Simulation summary

formula  space group  theory  splitting between the top valence band and the next same-spin band [eV]
C2H12FFeN6O8S2  C2/c  r2SCAN+rVV10  0.00